DFT results

EuMn2As2 (P-3m1); DFT (PBEsol) (remark: not the ground state); calculated band gap 0.00 eV
trigonal Cu₂ThBr₆ (P3̄1m, No. 162); BEEF-vdW; lowest optical phonon at the zone centre (negative if imaginary) -44.74 cm⁻¹
monoclinic Hf₂TiSe₆ (C2/m, No. 12); r2SCAN+D3(BJ); lattice constant a 16.45 Å; lattice constant b 3.692 Å; lattice constant c 7.638 Å; density 6.540 g/cm³; mean distance to the nearest neighbour 2.607 Å; β of the conventional cell 105.8 °
triclinic Y₂AlInBr₈ (P1̄, No. 2), lattice parameters set to Y₂AlInI₈ values; r2SCAN+rVV10 (remark: without LO-TO splitting); highest zone-center phonon 207 cm-1
NaIn2GaBr4 (P2/m), on the lattice of NaIn2GaI4; HSE06 hybrid DFT; calculated band gap 2.66 eV
In2AlN3 (P-3m1), -1.6% biaxial strain in the (0001) plane; SCAN; energy relative to the unstrained cell 10.57 meV/atom; mean in-plane stress, positive in tension -8.718 GPa
LiBa2NS (P4/mmm); r2SCAN meta-GGA (remark: doubtful: two programs disagree under PBEsol); formation energy -1.23 eV/atom
MgInAlTe4 (I-4); WC; calculated smallest direct gap 1.473 eV
monoclinic In₄Sb₃P (Cm, No. 8), -1% [001] uniaxial strain; SevenNet-l3i5 (machine-learned potential); lowest optical phonon at the zone centre (negative if imaginary) 31.30 cm⁻¹
tetragonal ZnSnP₂ (P4̄m2, No. 115), ε_biax = +1.6% in the (001) plane; PET-MAD-S 1.6 (machine-learned potential); volume 23.0 Å³/atom
trigonal SrPbCu₂As₂ (P3̄m1, No. 164); HSE06 hybrid DFT; shear modulus (Hill average) 37.71 GPa; Young's modulus (Hill average) 94.51 GPa; elastic constant C11 133.0 GPa; elastic constant C12 42.28 GPa; elastic constant C13 38.24 GPa; elastic constant C33 84.72 GPa
monoclinic BiSbS₂Te (P2/m, No. 10); vdW-DF2; volume 31.6 Å³/atom
trigonal Sc₂InAl₃N₆ (P3̄m1, No. 164), ε_biax = -0.8% in the (0001) plane; DFT (PBEsol); volume 9.8 Å³/atom
trigonal Sc₂Tl₂SSe₃ (P3m1, No. 156); r2SCAN meta-GGA; lowest optical phonon at the zone centre (negative if imaginary) 33.19 cm⁻¹; mean electronic relative permittivity 8.596; long-wavelength refractive index (mean over directions) 2.932
orthorhombic BaPd₂Zn₂ (Fmmm, No. 69); DFT (PBEsol); density of states within about 0.4 eV of the Fermi level 0.374 states/eV per atom; highest zone-centre vibration of the computed cell 187.3 cm⁻¹
monoclinic BaSrMg₄As₄ (C2/m, No. 12); HSE12; calculated band gap 2.02 eV